DFT results

Q: What does HSE06-D3(BJ)//r2SCAN+rVV10 give for MoCl5 adsorbed on a full inhibitor layer of (dimethylamino)trimethylsilane (bound by SiMe3(NMe2) + H* → SiC3H9* + C2H7N; 2.8 per nm²) on hydroxylated w-ZnO(0001) with 5.6 bridging OH nm⁻² (1.44 nm² cell) (remark: not checked against measurements; its electronic state is in doubt; the polar slab has an unscreened field)?
A: The molecular adsorption energy (negative if bound) is -0.37 eV.

Q: What does rev-vdW-DF2//r2SCAN+rVV10 give for the reaction [C6H5S]* + Mo(CO)6 → [C6H5S]Mo(CO)5* + CO at a full inhibitor layer of benzenethiol (bound by PhSH → C6H5S* + ½ H2; 2.8 per nm²), less one molecule per cell, on bare TiN(100) (1.78 nm² cell) (remark: not checked against measurements; its electronic state is in doubt)?
A: The activation barrier (from the adsorbed state) is 1.33 eV.

Task: estimate the transition-state theory on r2SCAN+rVV10 result for the reaction C2H5O* + H2O → EtOH + OH* at a full inhibitor layer of ethanol (bound by EtOH + OH* → C2H5O* + H2O; 3.4 per nm²) on model native oxide of Mo: a-MoO3, 4.1 OH nm⁻² (1.46 nm² cell, gas at 10 Pa) (remark: this method missed its lab check on layers' densities and losses; one patch of a glass that a learned potential made).
Answer: Arrhenius activation energy of the reaction from the adsorbed state (250 °C) 0.66 eV, log10 of the prefactor of the reaction from the adsorbed state in s⁻¹ (250 °C) 12.1, log10 of the rate constant of the reaction from the adsorbed state in s⁻¹ (250 °C) 5.8 and log10 of the reaction probability per collision (250 °C) -6.7

Q: What does transition-state theory on optB88-vdW//r2SCAN+rVV10 give for the reaction [C8H17S]* + RuO4 → [C8H17S]ORuO3* at a full inhibitor layer of 1-octanethiol (bound by OctSH → C8H17S* + ½ H2; 5.7 per nm²) on clean Ru(0001) (1.57 nm² cell, gas at 10 Pa) (remark: not checked against measurements; from a constrained structure, not a true saddle; the adsorbed precursor is ionized, so this holds only at about one per cell; the top may be a constrained point on the way into the layer; with estimated vibrations)?
A: The log10 of the rate constant of the reaction from the adsorbed state in s⁻¹ (250 °C) is -0.1.

Q: What does transition-state theory on optB88-vdW//r2SCAN+rVV10 give for MoCl5 adsorbed on a full inhibitor layer of acetylacetone (enol) (bound by Hacac + OH* → C5H7O2* + H2O; 2.5 per nm²) on disordered RuO2/Ru(0001) with 3.8 OH nm⁻², a stand-in for ruthenium's native oxide (1.57 nm² cell, gas at 10 Pa) (remark: not checked against measurements; its electronic state is in doubt; one patch of a glass that a learned potential made; with estimated vibrations)?
A: The log10 of the equilibrium fractional coverage by the intact molecule, ignoring reactions (400 °C) is -1.6.

Task: estimate the optB88-vdW//r2SCAN+rVV10 result for the reaction O-H* + HfCpCl3 → O-Hf(C5H5)Cl2* + HCl (HfCpCl3 = trichloro(cyclopentadienyl)hafnium) at a full inhibitor layer of aniline (bound by aniline + OH* → C6H6N* + H2O; 4.2 per nm²), less one molecule per cell, on amorphous HfO2 with 6.7 OH per nm² (1.19 nm² cell) (remark: not checked against measurements; from a constrained structure, not a true saddle; one patch of a glass that a learned potential made; the true top may be higher).
Answer: transition-state energy (relative to the separated reactants) 0.08 eV, activation barrier (from the adsorbed state) 1.03 eV and shift of the transition-state energy by the inhibitor (inhibited less uninhibited surface, each at its best site) 1.27 eV

Task: estimate the transition-state theory on r2SCAN+rVV10 result for the reaction O-[C6H11]* + HfCl4 → O-HfCl3* + [C6H11]Cl at a full inhibitor layer of 3-hexyne (bound by hexyne + H* → C6H11*; 2.7 per nm²), less one molecule per cell, on amorphous WO3 with an OH density of 4.1 nm⁻², as a model of native W oxide (1.46 nm² cell, gas at 10 Pa) (remark: not checked against measurements; from a constrained structure, not a true saddle; its electronic state is in doubt; one patch of a glass that a learned potential made; other bonds change too; with estimated vibrations).
Answer: log10 of the prefactor of the reaction from the adsorbed state in s⁻¹ (250 °C) 13.6 and log10 of the rate constant of the reaction from the adsorbed state in s⁻¹ (250 °C) -12.1

Task: estimate the HSE06-D3(BJ)//r2SCAN+rVV10 result for methoxo(methyl)bis(methylcyclopentadienyl)hafnium adsorbed on OH/H-terminated Si(100)-(2×1) (one of each per dimer, all OH on the same side of the dimer row) (1.18 nm² cell) (remark: not checked against measurements).
Answer: molecular adsorption energy (negative if bound) -1.11 eV

Q: What does transition-state theory on r2SCAN+rVV10 give for the reaction MoCl5 → MoCl4* + Cl* at a full inhibitor layer of butanal (bound by butanal + H* → C4H9O*; 3.0 per nm²), less one molecule per cell, on monoclinic ZrO2(-111), hydroxylated (4.5 bridging OH per nm²) (1.33 nm² cell, gas at 10 Pa) (remark: not checked against measurements; an unconfirmed saddle; in the adsorbed product the ligand only bridges to the surface; other bonds change too; the true top may be higher; with estimated vibrations)?
A: The log10 of the reverse rate constant in s⁻¹ (400 °C) is 8.0.

Task: estimate the ωB97M-V//r2SCAN+rVV10 result for the reaction [C8H17O3P]H* + Hf(NMe2)4 → [C8H17O3P]Hf(NMe2)3* + HNMe2 (Hf(NMe2)4 = tetrakis(dimethylamido)hafnium) at a full inhibitor layer of octylphosphonic acid (bound by OctPO3H2 + OH* → PC8H18O3* + H2O; 4.1 per nm²), less one molecule per cell, on amorphous SiO2 with 4.1 OH per nm² (1.45 nm² cell) (remark: not checked against measurements; one patch of a glass that a learned potential made; the reference layer relaxed to a lower form; the slab has a lower form).
Answer: reaction energy (from the separated reactants to the adsorbed products) -1.85 eV

Q: What does r2SCAN+rVV10 give for (cyclopentadienyl)tris(dimethylamido)hafnium adsorbed on a full inhibitor layer of 1-octanethiol (bound by OctSH → C8H17S* + ½ H2; 6.1 per nm²) on bare W(110) (1.48 nm² cell)?
A: The shortest distance from the molecule's H to an inhibitor's C is 2.70 Å, the height of the precursor's Hf above the undisturbed layer's top heavy atom is 4.3 Å and the net Bader charge of the adsorbed molecule is 0.01 e.

Task: estimate the transition-state theory on HSE06-D3(BJ)//r2SCAN+rVV10 result for H2 adsorbed on Cu2O(100) with 5.6 bridging OH per nm² (a model of copper's native oxide), carrying the product of CoCp(CO)2 → C7H4CoO2* + H* (by C-H scission) (1.43 nm² cell) (remark: not checked against measurements; the precursor's own reaction is doubtful).
Answer: log10 of the rate constant of molecular desorption in s⁻¹ (150 °C) 12.7, log10 of the rate constant of molecular desorption in s⁻¹ (250 °C) 12.8, log10 of the rate constant of molecular desorption in s⁻¹ (350 °C) 12.9 and log10 of the rate constant of molecular desorption in s⁻¹ (450 °C) 12.9

Task: estimate the transition-state theory on r2SCAN+rVV10 result for the reaction Ru(cymene)(chd·H)* + H2 → Ru(chd·H)(H2)* + cymene (with the co-reactant's H-H bond parted) on O-Ru(cymene)(chd·H)*-decorated amorphous Ta2O5 (4.7 OH per nm²), made by O-H* + Ru(cymene)(chd) → O-Ru(cymene)(chd·H)* (1.27 nm² cell, gas at 10 Pa) (remark: not checked against measurements; a lower path may exist; an approximate top, which may be no true saddle; an unconfirmed saddle; one patch of a glass that a learned potential made; the slab has a lower form; with estimated vibrations).
Answer: log10 of the net rate per site in s⁻¹, ignoring competing reactions (150 °C) -9.2, log10 of the net rate per site in s⁻¹, ignoring competing reactions (250 °C) -6.8, log10 of the net rate per site in s⁻¹, ignoring competing reactions (350 °C) -5.2 and log10 of the net rate per site in s⁻¹, ignoring competing reactions (450 °C) -4.0

Task: estimate the transition-state theory on rev-vdW-DF2//r2SCAN+rVV10 result for Si(NCO)4 adsorbed on a full inhibitor layer of butanethiol (bound by BuSH → C4H9S* + ½ H2; 5.9 per nm²), less one molecule per cell, on bare Mo(110) (1.54 nm² cell, gas at 10 Pa) (remark: not checked against measurements; with estimated vibrations).
Answer: log10 of the equilibrium fractional coverage by the intact molecule, ignoring reactions (250 °C) -10.1

Task: estimate the transition-state theory on optB88-vdW//r2SCAN+rVV10 result for the reaction MoO2(acac)* + H2 → MoHO(OH)(acac)* on amorphous TiO2 with 4.1 OH per nm², carrying the product of O-H* + MoO2(acac)2 → O-MoO2(acac)* + Hacac (1.46 nm² cell, gas at 10 Pa) (remark: not checked against measurements; one patch of a glass that a learned potential made; the precursor's own reaction is doubtful; the product can fall back, so it assumes a further step that takes 1 s; with estimated vibrations).
Answer: log10 of the net rate per site in s⁻¹, ignoring competing reactions (150 °C) -22.0, log10 of the net rate per site in s⁻¹, ignoring competing reactions (250 °C) -19.9, log10 of the net rate per site in s⁻¹, ignoring competing reactions (350 °C) -18.5 and log10 of the net rate per site in s⁻¹, ignoring competing reactions (450 °C) -17.5

Task: estimate the optB88-vdW//r2SCAN+rVV10 result for the reaction Mo(cht)(CO)3 → C10H7MoO3* + H* (by C-H scission, and then H2O leaves to the gas, taking the surface's OH with it; Mo(cht)(CO)3 = tricarbonyl(cycloheptatriene)molybdenum) on wurtzite CoO(0001) with 5.7 bridging OH per nm² (a model of cobalt's native oxide) (1.40 nm² cell) (remark: not checked against measurements; this method nearly closes the oxide's gap).
Answer: reaction energy (from the separated reactants to the adsorbed products) -0.51 eV, reaction energy (from the separated reactants to the separated products) 0.33 eV and desorption energy of the gaseous product 0.84 eV